First-principles data

Within PBEsol with the coupling to phonons, La2Ir2I (R-3m) is found to have a Sommerfeld coefficient of 9.05 mJ/(mol K²). Within PBEsol with the coupling to phonons, YAg (Pm-3m) is found to have a Sommerfeld coefficient of 3.57 mJ/(mol K²). Within PBEsol with the coupling to phonons, BiThSb (No. 139) is found to have a Sommerfeld coefficient of 3.02 mJ/(mol K²). Within PBEsol with the coupling to phonons, AlLu3 (No. 221) is found to have a Sommerfeld coefficient of 10.06 mJ/(mol K²).